First-principles data

Task: estimate the DFT (r2SCAN) result for a (11-20)-oriented TaVC surface [P3m1, #156] (4.5 Å film) (remark: doubtful: it includes the strain energy of another functional's geometry).
Answer: γ_surf 3.47 J m⁻²

Task: estimate the HSEsol result for Ga2AlBN2As2 [Pm, #6].
Answer: calculated bandgap 0.00 eV

Q: What does DFT (PBE) give for the neutral Al vacancy (V(Al)) (next to 4 N) in Ga2Al2N3As [Cm, #8] (32-atom cell)?
A: The mean outward displacement of first-shell atoms from the defect site is 0.458 angstrom and the max. displacement of host atoms is 0.879 angstrom.

Task: estimate the DFT (PBE) result for a (11-20)-oriented CoAg surface [P-6m2, #187] (6.8 Å film).
Answer: γ_surf 0.97 J m⁻²

Task: estimate the DFT (PBE) result for AuCu3 [R-3m].
Answer: electronic DOS in a window of about ±0.2 eV centered on the Fermi energy 0.290 states/eV per atom and average electron speed at the Fermi level 11.07 10⁵ m/s

Q: What does DFT (PBE) give for a (100)-oriented Sr2CuO3 surface [Immm, #71] (7.1 Å film)?
A: The workfunction is 2.58 eV.

Task: estimate the DFT (r2SCAN) result for a N-on-C substitution (N(C)) (site 6 of 6) in SnSi5C6 [P3m1, #156] (1 in 24).
Answer: cell parameter a 3.157 angstrom, lattice parameter c 15.56 angstrom, ⟨d_NN⟩ (dopant site, 4-fold coordination) 1.949 angstrom and relative change in volume per atom -0.386 %

Q: What does PBE+D3(BJ) give for a neutral As-on-P antisite (As(P)) (site 4 of 4) in In3Ga2P4As [Cm, #8] (30-atom cell)?
A: The calculated max. energy gap near E_F is 0.657 eV and the calculated E_LUMO − E_HOMO is 0.657 eV.

Task: estimate the DFT (PBEsol) result for a (110)-oriented Cd2ZnTe3 surface [Cmc21, #36] (8.8 Å film).
Answer: γ_surf 0.25 J m⁻²

Q: What does DFT (PBE) give for a (11-20)-oriented TiTaNbC3 surface [P3m1, #156] (6.2 Å film)?
A: The workfunction is 4.04 eV.

Task: estimate the LAK result for a (11-20)-oriented Mg2CdZnS4 surface [R-3m, #166] (3.7 Å film).
Answer: ionization potential 6.68 eV

Task: estimate the rSCAN result for zinc-blende SiGe [F-43m].
Answer: G_VRH 63.58 GPa, modulus of elasticity (Hill average) 152.8 GPa, ΔE_mix vs. Fd-3m Si and Fd-3m Ge 24.29 meV per atom, Poisson's ratio from the Hill-averaged bulk and shear moduli 0.202, speed of sound (longitudinal, polycrystalline) 6.603 km s⁻¹ and polycrystalline shear wave velocity 4.036 km s⁻¹

Task: estimate the PBE+D3(BJ) result for SeS2 [C2, #5].
Answer: average volume per atom 23.7 Å3/atom

Q: What does SevenNet-l3i5 (machine-learned potential) give for an ultrathin sheet of In5GaSe6 (remark: doubtful: the cell and its end members may not have kept one structure)?
A: The mixing enthalpy ΔH_mix with respect to InSe and GaSe in the same 2D structure is 7.688 meV per atom.

Q: What does DFT (PBE) give for a (010)-oriented V2NbTa2C5 surface [Immm, #71] (4.4 Å film)?
A: The average nearest-neighbor distance ⟨d_NN⟩ is 2.090 angstrom, the distance between the top and bottom atomic planes of the slab is 2.583 angstrom and the minimum nearest-neighbour distance is 2.066 angstrom.

Task: estimate the DFT (PBE) result for Mn substituting for W (site 1 of 3) in W3Mo5N8 [Cm] (1 in 6) (remark: doubtful).
Answer: electronic DOS in a window of about ±0.4 eV centered on the Fermi energy 0.420 states/eV per atom

Task: estimate the DFT (PBE) result for the (110) surface of chalcopyrite AgInSe2 [I-42d] (6.6 Å film).
Answer: ionization potential 5.65 eV

Q: What does MACE-MPA-0 (machine-learned potential) give for Sn2GeSiO8 [I-4]?
A: The average volume per atom is 10.4 Å3/atom.

Task: estimate the r2SCAN+D3(BJ) result for a P-on-S substitution (P(S)) (site 1 of 4) in TaMo3S8 [P-6m2, #187] (1 in 24).
Answer: cell parameter a 3.211 angstrom, lattice parameter c 24.54 angstrom, ⟨d_NN⟩ (dopant site, 3-fold coordination) 2.444 angstrom and relative change in volume per atom 0.042 %

Task: estimate the DFT (PBEsol) result for the (11-20) surface of GaBSb2 [R3m] (6.0 Å film).
Answer: average nearest-neighbor distance ⟨d_NN⟩ 2.233 angstrom, distance between the top and bottom atomic planes of the slab 4.710 angstrom and minimum nearest-neighbour distance 1.734 angstrom

Q: What does HSE06@PBE give for an ultrathin sheet of SnGeS2Se2 [Pm, #6] (2 layers)?
A: The calculated bandgap is 0.80 eV.

Q: What does DFT-LDA give for an ultrathin sheet of GeSb2Te4 [R3m, #160] (1 layer) (remark: doubtful)?
A: The ionization potential is 4.77 eV.

Task: estimate the DFT (r2SCAN) result for a Pb-on-Al substitution (Pb(Al)) (site 1 of 4) in ordered Ga0.125Al0.875N [Cmmm, #65] (1 in 14).
Answer: calculated max. energy gap near E_F 1.825 eV and calculated E_LUMO − E_HOMO 0.000 eV

Q: What does DFT (PBE) give for HfSSe [P2/m, #10]?
A: The calculated E_g^dir is 0.574 eV.